gas-phase dissociation GeCl2(NCMe)⁻ (in loosely held pieces) → GeCl(NCMe) + Cl⁻, NCMe: acetonitrile; ωB97M-V//ωB97X-D3(BJ) (remark: not checked against measurements); 0 K dissociation energy: 1.96 eV
one In atom on free-standing monolayer 1H-MoTe2 with two Te vacancies, one in each face and as close as they can be; HSE06+rVV10 on r2SCAN+rVV10 geometries (remark: the same calculation in r2SCAN+rVV10 missed its lab check; the top is a crossing of two electronic states); energy at the penetration transition state, referenced to the free atom: -2.28 eV; energy relative to an adatom on the pristine sheet at the transition state for passing through: -0.83 eV